Simulation summary

crystal  system  method  remark  result
gas-phase dissociative electron attachment e⁻ + CH2FCH=CH2 → allyl⁻ + F  parent molecule: 3-fluoropropene, allyl: allyl radical  PBE0-D3(BJ)//ωB97X-D3(BJ)  not checked against measurements  0 K thermochemical limit for the reaction 3.60 eV
bare Ru(0001) versus amorphous SiO2 with 4.1 OH per nm²  initial uptake of bis(acetylacetonato)dicarbonylruthenium after the inhibitor aniline (100 Pa; a full layer wherever it stays), precursor at 10 Pa  transition-state theory on rev-vdW-DF2//r²SCAN+rVV10 (no better than guessing on published processes)  this method missed its lab check on sticking probabilities; first steps on ideal surfaces, not a film's selectivity; one patch of a glass that a learned potential made; the limits are for a further step that takes 1 s or no time; the slab has a lower form; this approach missed its lab check on selectivity; uptake on Ru(0001) may be too high; uptake on SiO2 is rough  log10 uptake-rate ratio, Ru(0001) over SiO2, at 150 °C (lower bound) 6.8; log10 uptake-rate ratio, Ru(0001) over SiO2, at 350 °C (lower bound) 7.2; upper limit of log10 of the uptake rate on Ru(0001) over that on SiO2 at 150 °C 12.8; upper limit of log10 of the uptake rate on Ru(0001) over that on SiO2 at 350 °C 10.0
the reaction CHC(O)CCHCHC* → CCHCHCCO* + CH* on Rh(211)  -  rev-vdW-DF2  -  dTS(C–C) of the breaking bond 1.90 Å; ν‡ (magnitude of the imaginary frequency, fixed slab) 451 1/cm; net Bader charge of the adsorbate at the transition state -0.96 e; E_ZPE(TS) − E_ZPE(IS) -0.09 eV
amorphous InGaZnO4 of low density (4.75 g/cm³)  O atom (bonded to 2 Ga and 1 Zn; 3.62 Å from the defect) at an O vacancy (charge +2; the missing O was bonded to 2 Ga and 1 Zn; nearest metals Ga at 2.5 Å, Ga at 2.9 Å, Zn at 3.0 Å, Ga at 3.6 Å and In at 3.8 Å)  LAK on r²SCAN geometries  such values missed their lab check; a learned potential made the glass  ¹⁷O quadrupole coupling C_Q (eQV_zz/h) 4.39 MHz
gas-phase ion-pair formation e⁻ + RuCpCl(CO) → RuCpCl⁻ + CO⁺ + e⁻  -  B2GP-PLYP-D3(BJ)//ωB97X-D3(BJ)  not checked against measurements; a ground state's spin is unsure  0 K thermochemical limit for the reaction 14.93 eV
a-Si3N4 slab terminated by NH2 (4.3 nm⁻²) and NH (4.3 nm⁻²)  reaction Mo(CO)6 → Mo(CO)5* + CO, at a gas pressure of 10 Pa, in a 1.16 nm² simulation cell  transition-state theory on r²SCAN+rVV10  this method missed its lab check on sticking probabilities; its edge-sharing tetrahedra may be unusually reactive; one patch of a glass that a learned potential made; the slab has a lower form  Arrhenius activation energy of the surface reaction starting from the adsorbed state at 250 °C 1.08 eV; lg(A/s⁻¹) for the forward reaction of the adsorbed reactant, T = 250 °C 12.6; log10(k/s⁻¹) from the adsorbed state at 250 °C 2.2; decadic logarithm of the reverse reaction rate constant, k in s⁻¹, at 250 °C 3.4; log10 of the reaction probability per surface collision at 250 °C -10.3
amorphous Ga-Zn mixed oxide with a molar Ga-to-Zn ratio of 1:2  Ga atom (bonded to 4 O at 1.81 to 1.93 Å), quenched sample no. 1, free of defects  r²SCAN  such values missed their lab check; a learned potential made the glass  quadrupole interaction constant C_Q of the ⁷¹Ga nucleus 21.7 MHz; electric field gradient asymmetry parameter 0.26
amorphous Si36O75H6 cell representing SiO2 with one OH per six silicon atoms  reaction Si-O + HF → Si-F + H-O of one molecule with one Si-O bond, for one representative 1.62 Å Si–O bond, attacked Si coordinated by 4 O, leaving O by 2 Si, Si–O–Si angle 131°  PBE0-D3(BJ) on r²SCAN+rVV10 geometries  the glass is a bond-switching model  calculated gamma-point energy gap of the simulation cell before exposure to the molecule 8.18 eV; calculated Γ-point band gap of the supercell in the pre-reaction complex 8.23 eV